crystal	space group	functional	electron work function [eV]
Ti$_3$P$_4$(0001) surface	R$\bar{3}$m, no. 166	r2SCAN	5.78